Simulation summary

crystal  space group  functional  remark  result
ZnBaSbF  P4/nmm  r2SCAN+SOC  The undoped crystal's own electrons and holes change the coefficient by 10 μV/K or more up to 10²⁰ per cm³ at 300 K, up to 10²⁰ at 600 K and up to 10²¹ at 900 K, and the second set's often at heavier doping and lower temperature too. Those values, of which some even have their sign reversed, hang on the gap, and on giving electrons and holes the same relaxation time. r2SCAN can close a real gap  undoped carriers of each sign (300 K) 4.2e+19 per cm³; undoped carriers of each sign (600 K) 8.6e+19 per cm³; undoped carriers of each sign (900 K) 1.3e+20 per cm³
orthorhombic SnCa₂  -  HSE06+SOC  -  undoped carriers of each sign (300 K) 6.1e+15 per cm³; undoped carriers of each sign (600 K) 8.9e+17 per cm³; undoped carriers of each sign (900 K) 6.8e+18 per cm³
Sn₂Ag₃Ge₃P₆  I-43m  r2SCAN+SOC  The undoped crystal's own electrons and holes change the coefficient by 10 μV/K or more up to 10¹⁸ per cm³ at 300 K, up to 10²⁰ at 600 K and up to 10²⁰ at 900 K, and the second set's often at heavier doping and lower temperature too. Those values, of which some even have their sign reversed, hang on the gap, and on giving electrons and holes the same relaxation time. r2SCAN usually makes a gap too narrow. HSE06 gives these bands a gap of 0.49 eV  undoped carriers of each sign (300 K) 1.3e+17 per cm³; undoped carriers of each sign (600 K) 7.4e+18 per cm³; undoped carriers of each sign (900 K) 3.6e+19 per cm³
Bi₃Ba₄NaO₁₂  Im-3m  r2SCAN+SOC  The undoped crystal's own electrons and holes change the coefficient by 10 μV/K or more up to 10¹⁸ per cm³ at 900 K, and the second set's often at heavier doping and lower temperature too. Those values hang on the gap, and on giving electrons and holes the same relaxation time. r2SCAN usually makes a gap too narrow. HSE06 gives these bands a gap of 2.13 eV  undoped carriers of each sign (900 K) 1.6e+17 per cm³
BiYO₄  P2₁/c  r2SCAN+SOC  The undoped crystal's own electrons and holes change the coefficient by 10 μV/K or more up to 10¹⁸ per cm³ at 900 K, and the second set's often at heavier doping and lower temperature too. Those values hang on the gap, and on giving electrons and holes the same relaxation time. r2SCAN usually makes a gap too narrow. HSE06 gives these bands a gap of 2.29 eV; The holes are so heavy that they may hop rather than move in bands, which the calculation assumes  undoped carriers of each sign (900 K) 4.1e+16 per cm³
GaY₃C  Pm-3m  r2SCAN+SOC  The undoped crystal's own electrons and holes change the coefficient by 10 μV/K or more up to 10²⁰ per cm³ at 300 K, up to 10²⁰ at 600 K and up to 10²¹ at 900 K, and the second set's often at heavier doping and lower temperature too. Those values, of which some even have their sign reversed, hang on the overlap, and on giving electrons and holes the same relaxation time. r2SCAN can close a real gap. HSE06 gives these bands no gap  undoped carriers of each sign (300 K) 6.4e+19 per cm³; undoped carriers of each sign (600 K) 1.3e+20 per cm³; undoped carriers of each sign (900 K) 2.5e+20 per cm³
Sr3In2O6  I4/mmm  r2SCAN+SOC  -  undoped carriers of each sign (900 K) 8.9e+15 per cm³
SbAsS3  Pnma  HSE06+SOC  -  undoped carriers of each sign (900 K) 1.8e+15 per cm³
GaBiSrO₅  C2/c  r2SCAN+SOC  -  undoped carriers of each sign (900 K) 7.3e+15 per cm³
SnCa₃Sr₃S₈  R-3m  r2SCAN+SOC  -  undoped carriers of each sign (900 K) 1e+16 per cm³
V₂Ba₃S₈  R-3m  r2SCAN+SOC  -  undoped carriers of each sign (900 K) 6e+16 per cm³
Sc₂S₃  Fddd  HSE06+SOC  -  undoped carriers of each sign (900 K) 6e+14 per cm³
TlAs2O6  P-31m  r2SCAN+SOC  -  undoped carriers of each sign (900 K) 1e+16 per cm³
VAg₅S₄F₂  Amm2  r2SCAN+SOC  The undoped crystal's own electrons and holes change the coefficient by 10 μV/K or more up to 10¹⁹ per cm³ at 600 K and up to 10²⁰ at 900 K, and the second set's often at heavier doping and lower temperature too. Those values hang on the gap, and on giving electrons and holes the same relaxation time. r2SCAN usually makes a gap too narrow. HSE06 gives these bands a gap of 1.10 eV  undoped carriers of each sign (300 K) 1.2e+16 per cm³; undoped carriers of each sign (600 K) 2.5e+18 per cm³; undoped carriers of each sign (900 K) 2e+19 per cm³
Rb2SnAs2  Ibam  r2SCAN+SOC  The undoped crystal's own electrons and holes change the coefficient by 10 μV/K or more up to 10¹⁸ per cm³ at 900 K, and the second set's often at heavier doping and lower temperature too. Those values hang on the gap, and on giving electrons and holes the same relaxation time. r2SCAN usually makes a gap too narrow. HSE06 gives these bands a gap of 1.59 eV  undoped carriers of each sign (600 K) 4.6e+14 per cm³; undoped carriers of each sign (900 K) 8.5e+16 per cm³
Ag₂As₃  C2/m  HSE06+SOC  -  undoped carriers of each sign (600 K) 7.2e+16 per cm³; undoped carriers of each sign (900 K) 1.5e+18 per cm³
LaAs₂P₃  P2₁/m  r2SCAN+SOC  The undoped crystal's own electrons and holes change the coefficient by 10 μV/K or more up to 10²⁰ per cm³ at 300 K, up to 10²⁰ at 600 K and up to 10²⁰ at 900 K, and the second set's often at heavier doping and lower temperature too. Those values, of which some even have their sign reversed, hang on the overlap, and on giving electrons and holes the same relaxation time. r2SCAN can close a real gap. HSE06 gives these bands a gap of 0.09 eV  undoped carriers of each sign (300 K) 4.4e+19 per cm³; undoped carriers of each sign (600 K) 8.9e+19 per cm³; undoped carriers of each sign (900 K) 1.5e+20 per cm³
Zn₃CdSe₄  P-43m  r2SCAN+SOC  -  undoped carriers of each sign (900 K) 3e+15 per cm³
CdCu₂GeSe₂S₂  Fmm2  r2SCAN+SOC  The undoped crystal's own electrons and holes change the coefficient by 10 μV/K or more up to 10¹⁸ per cm³ at 600 K and up to 10¹⁹ at 900 K, and the second set's often at heavier doping and lower temperature too. Those values, of which some even have their sign reversed, hang on the gap, and on giving electrons and holes the same relaxation time. r2SCAN usually makes a gap too narrow. HSE06 gives these bands a gap of 1.19 eV  undoped carriers of each sign (300 K) 6.8e+14 per cm³; undoped carriers of each sign (600 K) 2.4e+17 per cm³; undoped carriers of each sign (900 K) 2.4e+18 per cm³
YbClF  P4/nmm  r2SCAN+SOC  The undoped crystal's own electrons and holes change the coefficient by 10 μV/K or more up to 10¹⁹ per cm³ at 300 K, up to 10²¹ at 600 K and up to 10²¹ at 900 K, and the second set's often at heavier doping and lower temperature too. Those values, of which some even have their sign reversed, hang on the gap, and on giving electrons and holes the same relaxation time. r2SCAN usually makes a gap too narrow. HSE06 gives these bands a gap of 2.61 eV; The holes are so heavy that they may hop rather than move in bands, which the calculation assumes  undoped carriers of each sign (600 K) 1.3e+19 per cm³; undoped carriers of each sign (900 K) 8.6e+19 per cm³
Hg₄MgSe₅  I-4m2  r2SCAN+SOC  The undoped crystal's own electrons and holes change the coefficient by 10 μV/K or more up to 10¹⁹ per cm³ at 300 K, up to 10²⁰ at 600 K and up to 10²⁰ at 900 K, and the second set's often at heavier doping and lower temperature too. Those values, of which some even have their sign reversed, hang on the gap, and on giving electrons and holes the same relaxation time. r2SCAN can close a real gap. HSE06 gives these bands a gap of 0.32 eV  undoped carriers of each sign (300 K) 9.2e+17 per cm³; undoped carriers of each sign (600 K) 4e+18 per cm³; undoped carriers of each sign (900 K) 1e+19 per cm³
Ga₄Sb₃As  I-42m  HSE06+SOC  -  undoped carriers of each sign (600 K) 1e+16 per cm³; undoped carriers of each sign (900 K) 2.5e+17 per cm³
monoclinic Cu₂SiS₃  Cc  HSE06+SOC  -  undoped carriers of each sign (900 K) 3.2e+15 per cm³
D024 ZrPt3  P63/mmc  HSE06+SOC  -  undoped carriers of each sign (300 K) 4.7e+20 per cm³; undoped carriers of each sign (600 K) 4.9e+20 per cm³; undoped carriers of each sign (900 K) 5.3e+20 per cm³
CuN₃  I4₁/amd  r2SCAN+SOC  The undoped crystal's own electrons and holes change the coefficient by 10 μV/K or more up to 10¹⁸ per cm³ at 900 K, and the second set's often at heavier doping and lower temperature too. Those values hang on the gap, and on giving electrons and holes the same relaxation time. r2SCAN usually makes a gap too narrow. HSE06 gives these bands a gap of 2.03 eV  undoped carriers of each sign (600 K) 2.7e+15 per cm³; undoped carriers of each sign (900 K) 2.5e+17 per cm³
CuCaSb  P6₃/mmc  r2SCAN+SOC  The undoped crystal's own electrons and holes change the coefficient by 10 μV/K or more up to 10¹⁹ per cm³ at 300 K, up to 10²⁰ at 600 K and up to 10²⁰ at 900 K, and the second set's often at heavier doping and lower temperature too. Those values, of which some even have their sign reversed, hang on the overlap, and on giving electrons and holes the same relaxation time. r2SCAN can close a real gap. HSE06 gives these bands a gap of 0.11 eV  undoped carriers of each sign (300 K) 2.7e+19 per cm³; undoped carriers of each sign (600 K) 5.4e+19 per cm³; undoped carriers of each sign (900 K) 9.6e+19 per cm³
HfSc₂MgN₄  P2/m  r2SCAN+SOC  The undoped crystal's own electrons and holes change the coefficient by 10 μV/K or more up to 10¹⁸ per cm³ at 300 K, up to 10²⁰ at 600 K and up to 10²⁰ at 900 K, and the second set's often at heavier doping and lower temperature too. Those values, of which some even have their sign reversed, hang on the gap, and on giving electrons and holes the same relaxation time. r2SCAN usually makes a gap too narrow. HSE06 gives these bands a gap of 0.72 eV  undoped carriers of each sign (300 K) 5.9e+17 per cm³; undoped carriers of each sign (600 K) 8.4e+18 per cm³; undoped carriers of each sign (900 K) 2.8e+19 per cm³
BaAu2SiSe3S  P1  r2SCAN+SOC  The undoped crystal's own electrons and holes change the coefficient by 10 μV/K or more up to 10¹⁸ per cm³ at 900 K, and the second set's often at heavier doping and lower temperature too. Those values hang on the gap, and on giving electrons and holes the same relaxation time. r2SCAN usually makes a gap too narrow. HSE06 gives these bands a gap of 1.41 eV  undoped carriers of each sign (600 K) 1.5e+15 per cm³; undoped carriers of each sign (900 K) 6.8e+16 per cm³
VFeRuAl  F-43m  r2SCAN+SOC  The undoped crystal's own electrons and holes change the coefficient by 10 μV/K or more up to 10²⁰ per cm³ at 300 K, up to 10²¹ at 600 K and up to 10²¹ at 900 K, and the second set's often at heavier doping and lower temperature too. Those values, of which some even have their sign reversed, hang on the overlap, and on giving electrons and holes the same relaxation time. HSE06 gives these bands a gap of 0.71 eV  undoped carriers of each sign (300 K) 1.7e+20 per cm³; undoped carriers of each sign (600 K) 2.3e+20 per cm³; undoped carriers of each sign (900 K) 3.3e+20 per cm³
Fe₃Mg₄Yb₄H₂₂  P-43m  r2SCAN+SOC  The undoped crystal's own electrons and holes change the coefficient by 10 μV/K or more up to 10²¹ per cm³ at 300 K, up to 10²¹ at 600 K and up to 10²¹ at 900 K, and the second set's often at heavier doping and lower temperature too. Those values, of which some even have their sign reversed, hang on the gap, and on giving electrons and holes the same relaxation time. r2SCAN can close a real gap. HSE06 gives these bands a gap of 1.35 eV; The holes are so heavy that they may hop rather than move in bands, which the calculation assumes  undoped carriers of each sign (300 K) 8.1e+20 per cm³; undoped carriers of each sign (600 K) 1.9e+21 per cm³; undoped carriers of each sign (900 K) 3.2e+21 per cm³
GaCa₂GeN  P2₁/m  HSE06+SOC  -  undoped carriers of each sign (300 K) 6.4e+15 per cm³; undoped carriers of each sign (600 K) 1.1e+18 per cm³; undoped carriers of each sign (900 K) 7.9e+18 per cm³
MgCaBaSb₂  Cmc2₁  r2SCAN+SOC  The undoped crystal's own electrons and holes change the coefficient by 10 μV/K or more up to 10¹⁸ per cm³ at 600 K and up to 10¹⁹ at 900 K, and the second set's often at heavier doping and lower temperature too. Those values hang on the gap, and on giving electrons and holes the same relaxation time. r2SCAN usually makes a gap too narrow. HSE06 gives these bands a gap of 0.64 eV  undoped carriers of each sign (300 K) 4.1e+14 per cm³; undoped carriers of each sign (600 K) 1.6e+17 per cm³; undoped carriers of each sign (900 K) 1.6e+18 per cm³